Calculated properties

YSc7N8 (P2/m), -1.5% biaxial strain in the (001) plane | PET-OMat-S (machine-learned potential) | strain energy: 7.654 meV per atom | average in-plane stress (tensile positive): -6.958 GPa
ZrHfBa₂O₆ (P4/mmm), +3% uniaxial deformation along [100] | DFT-PBE | strain energy: 9.271 meV per atom | tension-positive uniaxial stress: 6.733 GPa
MoP (P-6m2), +3.38% shear strain between [1-100] and [11-20] | CHGNet 0.3.0 (machine-learned potential) | strain energy: 1.655 meV per atom | shear stress τ: 1.090 GPa
rock-salt TaC, -2.4% biaxial strain parallel to (001) | DFT-r2SCAN (remark: doubtful) | strain energy: 34.27 meV per atom
ZnMg₂O₃ (P3̄m1), -0.8% uniaxial deformation along [0001] | PET-OMat-S+D3(BJ) (machine-learned potential) | strain energy: 0.554 meV per atom | tension-positive uniaxial stress: -2.322 GPa
ZrMo2O8 (P-3m1), -0.75% biaxial strain in the (0001) plane | PBE+D3(BJ) | strain energy: 0.504 meV per atom | average in-plane stress (tensile positive): -0.816 GPa
MgZn3O4 (I-42m), -0.75% biaxial strain in the (100) plane | PET-OMat-S (machine-learned potential) | strain energy: 0.451 meV per atom | average in-plane stress (tensile positive): -0.806 GPa
Sc2InGaO6 (P-3m1), +3% uniaxial strain along [11-20], other dimensions held | PET-MAD-S 1.6 (machine-learned potential) | strain energy: 8.019 meV per atom | tension-positive uniaxial stress: 6.644 GPa
Cu₂AgNi (P2), +4.5% biaxial strain parallel to (001), zero out-of-plane strain | EAM (force field) | strain energy: 40.67 meV per atom | average in-plane stress (tensile positive): 9.777 GPa
Rb2PdAgF6 (I4/mmm), -3% uniaxial strain along [001] | PET-MAD-S 1.6 (machine-learned potential) | strain energy: 4.490 meV per atom | tension-positive uniaxial stress: -3.148 GPa
Ga6Se7 (P21/m), +1% biaxial strain in the (001) plane | DFT-PBEsol | strain energy: 1.146 meV per atom | average in-plane stress (tensile positive): 0.964 GPa
Zr3NbC4 (R-3m), -0.5% biaxial strain in the (0001) plane | PET-OMAD-S (machine-learned potential) | strain energy: 0.836 meV per atom | average in-plane stress (tensile positive): -2.217 GPa
Cd4Hg2SeS5 (P3m1), +1.5% biaxial strain in the (11-20) plane | revPBE+D3(BJ) (remark: doubtful: it includes the strain energy of another functional's geometry) | strain energy: 1.330 meV per atom
CdHgSeTe (Pmm2), +1.8% shear strain between [001] and [010] | revTPSS | strain energy: 0.549 meV per atom | shear stress τ: 0.312 GPa
TaAlSe₂Te₂, ultrathin sheet, +3% uniaxial strain along the shortest lattice vector | DFT-PBE (remark: doubtful) | strain energy: -1.217 meV per atom
Al3P2As (Imm2), -0.75% uniaxial strain along [001] | DFT-PBEsol | strain energy: 0.297 meV per atom | tension-positive uniaxial stress: -0.577 GPa